Computed values

HfZrO4 (space group Pmn21)
functional: r²SCAN-L
theoretical Eg^dir: 3.303 eV

Hf3Rh6Zn2Ga (space group Immm), at 10 GPa
functional: DFT-PBEsol
remark: without LO-TO splitting
highest phonon wavenumber at q = 0 (without LO–TO splitting): 230 cm-1

V5Ge (space group Cmmm)
functional: DFT-PBEsol
compression modulus: 198 GPa

As5 P3 Ta4 (space group No. 1)
functional: DFT-PBEsol
V/N: 16.8 A^3/atom

In2TeSe (space group Cm), +1% uniaxial strain along [010]
functional: HSE06+D3
longest In–neighbour distance in the first coordination sphere: 2.863 Å
⟨ε⊥⟩: -0.691 %

Cd2HgZnTe4 (space group Pm)
functional: BEEF-vdW
V/N: 35.7 A^3/atom

In1 N4 Sc1 Y2 (space group No. 25), -2.4% strain applied along the [001] axis
functional: PBE0-1/3
theoretical Eg^dir: 3.165 eV

SiGe (space group P-3m1), -0.75% biaxial strain in the (0001) plane
functional: Tersoff (force field)
V/N: 21.0 A^3/atom